Calculated properties

1. a shorted capacitor of polar (Pca21) Hf0.5Zr0.5O2 (001) between W(110) electrodes, 8 cation planes thick, ordered alloy, at +2% biaxial strain, bcc W strained to fit the film, abrupt single-domain model, polarization counted from cubic fluorite, at the interface that the polarization points away from: r2SCAN+rVV10 (remark: not checked against measurements) area-normalised count of contacts from film oxygen to electrode tungsten 18.2 per nm², shortest contact distance between film O and electrode W atoms 2.06 Å, mean interfacial bond length between film O and electrode W 2.18 Å, area-normalised count of contacts from film hafnium to electrode tungsten 14.6 per nm², shortest contact distance between film Hf and electrode W atoms 2.92 Å, mean interfacial bond length between film Hf and electrode W 3.52 Å
2. *SiClCH3 → *CH3 + *SiCl on the Si-terminated (112) facet of tetragonal-phase WSi2: r2SCAN+rVV10//rev-vdW-DF2 (remark: the same calculation in rev-vdW-DF2 missed its lab check; the surface itself rearranges; a much lower path may exist) activation barrier relative to the adsorbed reactant 1.26 eV
3. In-Ga-Zn oxide (amorphous, 5:1:6 metal atomic ratio), Zn atom (neighbours O at 1.92, 2.00, 2.08 and 2.20 Å; H at 1.87 Å; nearest metal Zn at 2.60 Å; 1.87 Å from the defect) at an O vacancy holding one H (charge 0; as H on metal; the missing O was bonded to 2 In and 2 Zn; nearest metals Zn at 1.9 Å, Zn at 2.1 Å, In at 2.1 Å, In at 2.3 Å and In at 3.7 Å): LAK on r2SCAN geometries (remark: not checked against measurements; a learned potential made the glass; the isotropic part lacks core polarization; this form is never the stable one in HSE06) zinc-67 isotropic hyperfine constant 22.3 MHz, smallest-magnitude principal value of the ⁶⁷Zn hyperfine tensor 16.4 MHz, principal ⁶⁷Zn hyperfine coupling constant of intermediate magnitude 21.4 MHz, ⁶⁷Zn hyperfine coupling Azz (largest-magnitude principal value) 29.1 MHz
4. bare amorphous Al2O3, reaction Al* + HfCl4(g) → [1 Hf in Al's place, with 1 Cl adsorbed]* + AlCl3(g) at a top Al atom (originally bonded to 3 O), 1.11 nm² cell: ωB97M-V//r2SCAN+rVV10 (remark: not checked against measurements; one patch of a glass that a learned potential made) energy of reaction for the conversion -0.10 eV
5. In-Ga-Zn oxide (amorphous, 1:4:1 metal atomic ratio), O atom (bonded to 2 Ga and 1 Zn; 3.55 Å from the defect) at an O vacancy holding one H (charge -1; as H on metal; the missing O was bonded to 3 Ga; nearest metals Ga at 1.8 Å, Ga at 2.2 Å, Ga at 2.4 Å, Ga at 2.8 Å and Zn at 3.2 Å): r2SCAN meta-GGA (remark: not checked against measurements; a learned potential made the glass; it may ionize in a larger cell; metals trap two of the electrons, and in HSE06 such forms are almost never as stable as charge +1; without the cell's charged background, about 0.2 eV higher per unit of positive charge; with the core hole its sign may differ) initial-state O 1s core-level binding energy shift relative to the O average in the defect-free film -0.49 eV, initial-state contribution to the O 1s binding energy shift, referenced to the same atom with no defect present -0.61 eV
6. AuMe3(PMe3) adsorbed on α-cristobalite SiO2(101) with 4.9 single silanols per nm², 0.61 intact molecules per nm²: r2SCAN+rVV10 deformation energy of the surface 0.16 eV, molecular deformation energy on adsorption 0.05 eV, ΔE_int of the deformed adsorbate and slab -1.18 eV, ΔEc,nl on adsorption (nonlocal dispersion term) -0.49 eV
7. isolated neutral V–Cs atom pair, spin-polarized (unrestricted), lowest state found: scalar-relativistic ωB97M-V (remark: unlike r2SCAN's) net number of unpaired electrons at 2 Å 4, net number of unpaired electrons at 2.2 Å 4, net number of unpaired electrons at 2.4 Å 4, net number of unpaired electrons at 2.6 Å 4, net number of unpaired electrons at 2.8 Å 4
8. bare Ru(0001), HfCl4 adsorbed on a full inhibitor layer of ethanethiol (bound by EtSH → C2H5S* + ½ H2; 6.3 per nm²), less one molecule per cell,, 1.57 nm² cell, gas at 10 Pa: transition-state theory on rev-vdW-DF2//r2SCAN+rVV10 (remark: not checked against measurements; with estimated vibrations) log₁₀ of the equilibrium fractional surface coverage of the undissociated molecule at 250 °C, reactions excluded -11.5